MnZr₈ in I4/mmm, #139 was studied in r2SCAN meta-GGA, where its electrons per atom (filled shells, Zr 4d) equals 3.1, its band centre from the Fermi level (filled shells, Zr 4d) equals -1.37 eV, its electrons per atom (filled shells, Mn 3d) equals 5.4 and its band centre from the Fermi level (filled shells, Mn 3d) equals -3.18 eV. Li2Fe2NpO6 in C2/m was studied in r2SCAN+U, where its electrons per atom (filled shells, O 2p) equals 4.9 and its band centre from the valence band top (filled shells, O 2p) equals -3.82 eV. Within r2SCAN meta-GGA, CoBiS₂ in R3̄m, #166 is found to have an electrons per atom (filled shells, S 3p) of 4.5 and a band centre from the Fermi level (filled shells, S 3p) of -4.11 eV. C₃₀H₂₄F₆N₈O₈S₂Zn in P1̄, #2 was studied in r2SCAN+rVV10, where its electrons per atom (filled shells, F 2p) equals 5.1 and its band centre from the valence band top (filled shells, F 2p) equals -6.63 eV. Ca₃SiO₄Br₂ in P1̄, #2 was studied in r2SCAN meta-GGA, where its electrons per atom (filled shells, Si 3p) equals 0.9, its band centre from the valence band top (filled shells, Si 3p) equals -3.44 eV, its electrons per atom (filled shells, O 2p) equals 5.3, its band centre from the valence band top (filled shells, O 2p) equals -1.87 eV, its electrons per atom (filled shells, Br 4p) equals 5.7 and its band centre from the valence band top (filled shells, Br 4p) equals -1.43 eV. Within r2SCAN+U, MoTlCs₂F₆ in Fm3̄m, #225 is found to have an electrons per atom (filled shells, Mo 4d) of 3.9, a band centre from the valence band top (filled shells, Mo 4d) of -2.33 eV, an electrons per atom (filled shells, F 2p) of 5.7 and a band centre from the valence band top (filled shells, F 2p) of -4.09 eV. RhPdGaAl in P4mm was studied in r2SCAN meta-GGA, where its electrons per atom (filled shells, Ga 4p) equals 2.1, its band centre from the Fermi level (filled shells, Ga 4p) equals -4.65 eV, its electrons per atom (filled shells, Al 3p) equals 2.1 and its band centre from the Fermi level (filled shells, Al 3p) equals -4.67 eV. Ag₂Rb₃CsAs₂ in Pm, #6 was studied in r2SCAN+rVV10, where its electrons per atom (filled shells, As 4s) equals 1.8, its band centre from the valence band top (filled shells, As 4s) equals -9.50 eV, its electrons per atom (filled shells, As 4p) equals 4.6 and its band centre from the valence band top (filled shells, As 4p) equals -1.00 eV. PtPdSb₆ in C2/m, #12 was studied in r2SCAN+rVV10, where its electrons per atom (filled shells, Sb 5p) equals 3.2 and its band centre from the Fermi level (filled shells, Sb 5p) equals -3.77 eV. PdBaCl₄ in Pbcn, #60 was studied in r2SCAN+rVV10, where its electrons per atom (filled shells, Ba 5p) equals 6.0, its band centre from the valence band top (filled shells, Ba 5p) equals -11.72 eV, its electrons per atom (filled shells, Pd 4d) equals 8.8, its band centre from the valence band top (filled shells, Pd 4d) equals -1.74 eV, its electrons per atom (filled shells, Cl 3p) equals 5.6 and its band centre from the valence band top (filled shells, Cl 3p) equals -2.70 eV. Within r2SCAN meta-GGA, Zn₅RhTi₆ in Immm, #71 is found to have an electrons per atom (filled shells, Ti 3d) of 3.1, a band centre from the Fermi level (filled shells, Ti 3d) of -1.76 eV, an electrons per atom (filled shells, Rh 4d) of 8.3, a band centre from the Fermi level (filled shells, Rh 4d) of -3.44 eV, an electrons per atom (filled shells, Zn 3d) of 9.9 and a band centre from the Fermi level (filled shells, Zn 3d) of -7.56 eV. Pd2Pt in I4/mmm was studied in r2SCAN meta-GGA, where its electrons per atom (filled shells, Pd 4d) equals 9.2, its band centre from the Fermi level (filled shells, Pd 4d) equals -2.72 eV, its electrons per atom (filled shells, Pt 5d) equals 8.9 and its band centre from the Fermi level (filled shells, Pt 5d) equals -3.12 eV. Within r2SCAN+rVV10, DyNa₃I₆ in C2, #5 is found to have an electrons per atom (filled shells, Dy 5d) of 1.8, an electrons per atom (filled shells, I 5p) of 5.5 and a band centre from the valence band top (filled shells, I 5p) of -1.15 eV. Within r2SCAN meta-GGA, Ca₄AsNSe in I4mm, #107 is found to have an electrons per atom (filled shells, Se 4p) of 5.4 and a band centre from the valence band top (filled shells, Se 4p) of -3.11 eV. Ga₃RuSc₂ in P6₃/mmc, #194 was studied in r2SCAN meta-GGA, where its electrons per atom (filled shells, Sc 3d) equals 1.8, its band centre from the Fermi level (filled shells, Sc 3d) equals -1.81 eV, its electrons per atom (filled shells, Ru 4d) equals 7.4, its band centre from the Fermi level (filled shells, Ru 4d) equals -2.18 eV, its electrons per atom (filled shells, Ga 4s) equals 1.0 and its band centre from the Fermi level (filled shells, Ga 4s) equals -7.04 eV. Within r2SCAN meta-GGA, Rh₄Ge₃P in Pm, #6 is found to have an electrons per atom (filled shells, Rh 4d) of 8.3, a band centre from the Fermi level (filled shells, Rh 4d) of -2.92 eV, an electrons per atom (filled shells, Ge 4s) of 1.4, a band centre from the Fermi level (filled shells, Ge 4s) of -9.08 eV, an electrons per atom (filled shells, Ge 4p) of 2.6 and a band centre from the Fermi level (filled shells, Ge 4p) of -3.83 eV.